Calculated properties

| Crystal | Space group | Method | Remark | Hole eff. mass (directional harmonic avg.) [m0] |
|---|---|---|---|---|
| orthorhombic ordered AlP₀.₂₅As₀.₇₅ | Pmm2 | DFT (PBEsol) | doubtful | 0.279 |
| orthorhombic CdS₂Se₂Zn₃ | Amm2 | r2SCAN+rVV10 | - | 0.365 |
| rhombohedral Cl₆CsSb | R3̄ | WC | doubtful | 3.907 |
| tetragonal CsNbO₄Rb₂ | I4̄2m | DFT (PBEsol) | doubtful | 2.887 |